DFT results

| Compound | Case | Functional | Remark | Result |
|---|---|---|---|---|
| β-Si3N4(0001) with 6.0 NH2 and 6.0 NH per nm² | Cl atom (in Cl2H2NZr; bonded to Zr; accepting an H bond from N; Cl-Zr 2.56 Å) of the adsorbed product of the step N-ZrCl3* + NH3 → N-ZrCl2(NH2)* + HCl (earlier: ZrCl4 binds at N-H and loses Cl as HCl), coverage 0.67 per nm² | HSE06 ΔSCF on r2SCAN+rVV10 geometries | not checked against measurements; the product may have lower forms | core-level Cl 2p3/2 binding-energy shift (relative to Cl bonded to Zr in gaseous ZrCl4) -4.42 eV |
| bare, unpassivated NiSi(010) (space group No. 62, Pnma setting, b shortest) | Cl atom (bonded to Si of the surface; one of 2 alike) of reacted Cl2 (split into 2 × Cl (on Si)), adsorbed at an areal density of 0.89/nm² | PBEsol ΔSCF on r2SCAN+rVV10 geometries | not checked against measurements; the thin slab distorts; the surface is metastable, as it has a lower form; other products may be lower | core-level Cl 2p3/2 binding-energy shift (relative to Cl bonded to Cl in gaseous Cl2, after adding the adsorbate-free surface's work function) -4.55 eV |
| bare Rh(111) slab | Cl atom (in Cl2Si; bonded to Si, and to Rh of the surface) of reacted SiH2Cl2 (split into Cl2Si (on Rh) and 2 × H (on Rh)), adsorbed at an areal density of 1.01/nm² | PBEsol ΔSCF on r2SCAN+rVV10 geometries | not checked against measurements; other products may be lower | core-level Cl 2p3/2 binding-energy shift (relative to Cl bonded to Si in gaseous SiH2Cl2, after adding the adsorbate-free surface's work function) -2.35 eV |
| bare Ru(0001) slab | Cl atom (bonded to 3 Ru of the surface) of reacted AlMe2Cl (split into CH3Al (on Ru), CH3 (on Ru) and Cl (on Ru)), adsorbed at an areal density of 0.99/nm² | PBEsol ΔSCF on r2SCAN+rVV10 geometries | not checked against measurements; other products may be lower | core-level Cl 2p3/2 binding-energy shift (relative to Cl bonded to Al in gaseous AlMe2Cl, after adding the adsorbate-free surface's work function) -1.18 eV |
| adsorbate-free Si(100) with buckled Si-Si dimers in a p(2×2) arrangement | Cl atom (bonded to Si of the surface; 1.6 Å above the adsorbate-free surface's top heavy atom) of reacted InCl3 (split into In (on Si) and 3 × Cl (on Si)), adsorbed at an areal density of 0.85/nm² | HSE06 ΔSCF on r2SCAN+rVV10 geometries | not checked against measurements; other products may be lower | core-level Cl 2p3/2 binding-energy shift (relative to Cl bonded to In in gaseous InCl3) -2.26 eV |
| α-cristobalite SiO2(101) with 4.9 single silanols per nm² | Cl atom (in Cl4HOSi2; bonded to Si; one of 4 alike) of the adsorbed product of the step O-Si(SiCl3)Cl2* + H2O → O-Si(SiCl3)Cl(OH)* + HCl (earlier: Si2Cl6 binds at O-H and loses Cl as HCl; SiCl3 = trichlorosilyl), coverage 0.61 per nm² | PBEsol ΔSCF on r2SCAN+rVV10 geometries | not checked against measurements; the product may have lower forms | core-level Cl 2p3/2 binding-energy shift (relative to Cl bonded to Si in gaseous Si2Cl6) -0.39 eV |
| bare Cu(111) slab | Cl atom (bonded to 3 Cu of the surface) of adsorbed atomic Cl, adsorbed at an areal density of 1.14/nm² | PBEsol ΔSCF on r2SCAN+rVV10 geometries | not checked against measurements | core-level Cl 2p3/2 binding-energy shift (relative to Cl bonded to H in gaseous HCl, after adding the adsorbate-free surface's work function) -4.06 eV |
| Mo(110), with half a layer of O in threefold hollows (2×1) | Cl atom (bonded to Hf, and to 2 Mo of the surface) of intact adsorbed HfCl4, coverage 0.89 per nm² | r2SCAN ΔSCF on r2SCAN+rVV10 geometries | not checked against measurements; at best metastable, as a reacted form is lower | core-level Cl 2p3/2 binding-energy shift (relative to Cl bonded to Hf in gaseous HfCl4, after adding the adsorbate-free surface's work function) -2.09 eV; initial-state part of the Cl 2p3/2 shift (relative to Cl bonded to Hf in gaseous HfCl4, after adding the adsorbate-free surface's work function) 0.49 eV; final-state (screening) part of the Cl 2p3/2 shift (relative to Cl bonded to Hf in gaseous HfCl4, after adding the adsorbate-free surface's work function) -2.58 eV |
| pristine NiAl(110) | Cl atom (bonded to Ni and 2 Al of the surface) of reacted PCl3 (split into P (on Al and Ni) and 3 × Cl (on Al and Ni)), adsorbed at an areal density of 1.08/nm² | RPBE ΔSCF on r2SCAN+rVV10 geometries | not checked against measurements; other products may be lower | core-level Cl 2p3/2 binding-energy shift (relative to Cl bonded to P in gaseous PCl3, after adding the adsorbate-free surface's work function) -2.82 eV |
| clean rutile-TiO2(110) slab | Cl atom (in Cl3Hf; bonded to Hf, and to Ti of the surface; one of 2 alike) of the adsorbed product of the step HfCl4 → HfCl3* + Cl*, adsorbed at an areal density of 0.87/nm² | HSE06 ΔSCF on r2SCAN+rVV10 geometries | not checked against measurements; the product may have lower forms | core-level Cl 2p3/2 binding-energy shift (relative to Cl bonded to Hf in gaseous HfCl4) -1.71 eV |
| amorphous InGaZnO4 with 6.9 OH per nm² | Cl atom (in Cl3Ti; bonded to Ti; one of 2 alike) of the adsorbed product of the step O-H* + TiCl4 → O-TiCl3* + HCl, coverage 0.86 per nm² | PBEsol ΔSCF on r2SCAN+rVV10 geometries | not checked against measurements; one small patch, and a learned potential made the glass; the surface is metastable, as it has a lower form; the product may have lower forms | core-level Cl 2p3/2 binding-energy shift (relative to Cl bonded to Ti in gaseous TiCl4) -2.62 eV |
| bare Co(0001) | Cl atom (bonded to 3 Co of the surface; one of 2 alike) of reacted SiCl4 (split into Cl2Si (on Co) and 2 × Cl (on Co)), coverage 1.19 per nm² | PBEsol ΔSCF on r2SCAN+rVV10 geometries | not checked against measurements; other products may be lower | core-level Cl 2p3/2 binding-energy shift (relative to Cl bonded to Si in gaseous SiCl4, after adding the adsorbate-free surface's work function) -2.89 eV |
| amorphous HfO2 with a surface OH density of 6.7 nm⁻² | Cl atom (bonded to Si, and to Hf of the surface) of intact adsorbed SiMe3Cl, adsorbed at an areal density of 0.84/nm² | PBEsol ΔSCF on r2SCAN+rVV10 geometries | not checked against measurements; one small patch, and a learned potential made the glass | core-level Cl 2p3/2 binding-energy shift (relative to Cl bonded to Si in gaseous SiMe3Cl) -0.76 eV |
| clean, distorted cubic TaN(100) surface | Cl atom (bonded to Ta of the surface) of reacted SiH2Cl2 (split into ClH2Si (on Ta) and Cl (on Ta)), adsorbed at an areal density of 0.65/nm² | r2SCAN ΔSCF on r2SCAN+rVV10 geometries | not checked against measurements; the thin slab distorts; the surface is metastable, as it has a lower form; the slab is probably too thin, so it may be 0.4 eV off; other products may be lower | core-level Cl 2p3/2 binding-energy shift (relative to Cl bonded to Si in gaseous SiH2Cl2, after adding the adsorbate-free surface's work function) -4.72 eV; initial-state part of the Cl 2p3/2 shift (relative to Cl bonded to Si in gaseous SiH2Cl2, after adding the adsorbate-free surface's work function) -2.04 eV; final-state (screening) part of the Cl 2p3/2 shift (relative to Cl bonded to Si in gaseous SiH2Cl2, after adding the adsorbate-free surface's work function) -2.68 eV |
| hydroxylated α-Al2O3(0001) surface with 15.3 bridging OH groups per nm² | Cl atom (in AlCl2; bonded to Al; accepting an H bond from O; one of 2 alike) of the adsorbed product of the step O-H* + AlCl3 → O-AlCl2* + HCl, adsorbed at an areal density of 0.73/nm² | r2SCAN ΔSCF on r2SCAN+rVV10 geometries | not checked against measurements; the product may have lower forms | core-level Cl 2p3/2 binding-energy shift (relative to Cl bonded to Al in gaseous AlCl3) -4.06 eV; initial-state part of the Cl 2p3/2 shift (relative to Cl bonded to Al in gaseous AlCl3) -2.95 eV; final-state (screening) part of the Cl 2p3/2 shift (relative to Cl bonded to Al in gaseous AlCl3) -1.11 eV |
| pristine RuAl(110) | Cl atom (bonded to Ru of the surface) of intact adsorbed SnCl4, adsorbed at an areal density of 1.00/nm² | r2SCAN ΔSCF on r2SCAN+rVV10 geometries | not checked against measurements; partly dissociated, with a bond stretched by over 18%; at best metastable, as a reacted form is lower | core-level Cl 2p3/2 binding-energy shift (relative to Cl bonded to Sn in gaseous SnCl4, after adding the adsorbate-free surface's work function) -4.02 eV; initial-state part of the Cl 2p3/2 shift (relative to Cl bonded to Sn in gaseous SnCl4, after adding the adsorbate-free surface's work function) -1.21 eV; final-state (screening) part of the Cl 2p3/2 shift (relative to Cl bonded to Sn in gaseous SnCl4, after adding the adsorbate-free surface's work function) -2.81 eV |
| hydroxyl-terminated wurtzite ZnO(0001) with bridging OH at a surface density of 5.6 nm⁻² | Cl atom (bonded to Mo, and to Zn of the surface; Cl-Mo 2.69 Å, Cl-surface Zn 2.34 Å) of intact adsorbed MoO2Cl2, adsorbed at an areal density of 0.92/nm² | r2SCAN ΔSCF on r2SCAN+rVV10 geometries | not checked against measurements; the slab has an unscreened polarization field; partly dissociated, with a bond stretched by over 18%; a bond of the surface opens | core-level Cl 2p3/2 binding-energy shift (relative to Cl bonded to Mo in gaseous MoO2Cl2) -4.61 eV; initial-state part of the Cl 2p3/2 shift (relative to Cl bonded to Mo in gaseous MoO2Cl2) -3.23 eV; final-state (screening) part of the Cl 2p3/2 shift (relative to Cl bonded to Mo in gaseous MoO2Cl2) -1.38 eV |
| (111) surface of TiN with a full oxygen overlayer where the next nitrogen layer would lie and hydrogen on every third oxygen atom | Cl atom (bonded to Mo, and to Ti of the surface; Cl-Mo 2.61 Å, Cl-surface Ti 2.39 Å) of intact adsorbed MoOCl4, adsorbed at an areal density of 1.08/nm² | RPBE ΔSCF on r2SCAN+rVV10 geometries | not checked against measurements; an idealized termination; a bond of the surface opens | core-level Cl 2p3/2 binding-energy shift (relative to Cl bonded to Mo in gaseous MoOCl4, after adding the adsorbate-free surface's work function) -3.81 eV |
| bare Ir(111) slab | Cl atom (bonded to Zr, and to Ir of the surface; one of 3 alike) of intact adsorbed ZrCl4, adsorbed at an areal density of 0.98/nm² | RPBE ΔSCF on r2SCAN+rVV10 geometries | not checked against measurements | core-level Cl 2p3/2 binding-energy shift (relative to Cl bonded to Zr in gaseous ZrCl4, after adding the adsorbate-free surface's work function) -2.23 eV |
| bare MgO(100) | Cl atom (bonded to Mo) of intact adsorbed MoO2Cl2, coverage 0.71 per nm² | PBEsol ΔSCF on r2SCAN+rVV10 geometries | not checked against measurements; a bond of the surface opens; less sure, as electrons probably drifted into a level that the hole pulls down | core-level Cl 2p3/2 binding-energy shift (relative to Cl bonded to Mo in gaseous MoO2Cl2) -3.36 eV |
| bare W(110) slab | Cl atom (bonded to 3 W of the surface; one of 3 alike) of reacted MoCl5 (split into Cl2Mo (on W) and 3 × Cl (on W)), adsorbed at an areal density of 0.88/nm² | PBEsol ΔSCF on r2SCAN+rVV10 geometries | not checked against measurements; other products may be lower | core-level Cl 2p3/2 binding-energy shift (relative to Cl bonded to H in gaseous HCl, after adding the adsorbate-free surface's work function) -2.94 eV |
| pristine Cu2O(111) | Cl atom (in Cl3Hf; bonded to Hf, and to Cu of the surface; one of 2 alike) of the adsorbed product of the step HfCl4 → HfCl3* + Cl*, adsorbed at an areal density of 0.81/nm² | HSE06 ΔSCF on r2SCAN+rVV10 geometries | not checked against measurements; another termination may be more stable; the surface is metastable, as it has a lower form; the product may have lower forms; less sure, as electrons probably drifted into a level that the hole pulls down | core-level Cl 2p3/2 binding-energy shift (relative to Cl bonded to Hf in gaseous HfCl4) -1.96 eV |